Computed values

Q: What does DFT (PBEsol) give for a two-dimensional crystal of BiSb3Te6?
A: The ionization potential is 5.08 eV.

Q: What does DFT (PBEsol) give for a C substitutional on N (C_N) (site 4 of 4) in hexagonal ordered Hf0.875Zr0.125N (P-6m2) (x_C = 4.17%)?
A: The density of states within about 0.4 eV of the Fermi level is 0.241 states/eV per atom.

Task: estimate the r2SCAN+D3(BJ) result for a two-dimensional crystal of orthorhombic AgF2 (2-layer).
Answer: cleavage energy 0.68 J/m²

Q: What does DFT (PBEsol) give for orthorhombic Nb2VN3 (Pmn21)?
A: The calculated band gap is 0.00 eV.

Q: What does TPSS give for a Bi substitutional on Hf (Bi_Hf) in rhombohedral Hf2Zr2C3N (R-3m) (substitution level 1/8) (remark: doubtful: it includes the strain energy of another functional's geometry)?
A: The substitution energy is 6.75 eV.

Task: estimate the DFT (PBEsol) result for a neutral missing Al atom (v_Al) in trigonal CaAlAs (P3m1) (27-atom host supercell, chemical potentials taken from the elemental phases).
Answer: defect formation energy 0.30 eV

Task: estimate the PW91 result for a neutral missing Ta atom (v_Ta) (16-fold site) in triclinic TaWCSi (P-1) (biaxial ε∥ = +1.2%, (001) plane in the ordered lattice's basis, cell size 24 atoms).
Answer: density of states within about 0.4 eV of the Fermi level 0.398 states/eV per atom

Task: estimate the PBE0@PBE result for a tetragonal HfSnO4(101) slab (I41/amd) (thickness t = 9.7 Å).
Answer: ionization potential 8.08 eV

Task: estimate the DFT (PBE) result for the (001) surface of Ta2C (Fd-3m) (4.4 Å film).
Answer: surface energy 2.31 J/m²

Task: estimate the rev-vdW-DF2 result for a sheet of PtSSe (P3m1) (3 layers) (remark: doubtful).
Answer: electron affinity 4.56 eV

Q: What does DFT (PBEsol) give for a (11-20) film of NiCu (about 7 Å thick ({110} on the underlying cubic axes), with Pt for the outermost Cu)?
A: The mean distance to the nearest neighbour is 2.438 Å, the height between the outermost atoms is 6.380 Å and the distance from a replaced site to the nearest atom of the rest of the film is 2.492 Å.

Q: What does DFT (PBE) give for mitrofanovite Pt3Te4 (R-3m)?
A: The density of states within about 0.4 eV of the Fermi level is 0.346 states/eV per atom.